r²SCAN+rVV10 predicts that ZrCl4 adsorbed on a full inhibitor layer of aniline (bound by aniline → C6H6N* + ½ H2; 4.5 per nm²), less one molecule per cell, on bare TiN(100) slab (1.78 nm² cell) (remark: its electronic state is in doubt) has a closest approach of the molecule's Zr to any inhibitor C atom of 2.57 Å, a minimum interatomic distance between Cl of the adsorbed molecule and Ti of the substrate surface of 2.60 Å, a precursor Zr height above the top non-hydrogen atom of the undisturbed layer of -1.3 Å and a net Bader charge of the adsorbed molecule of -0.33 e.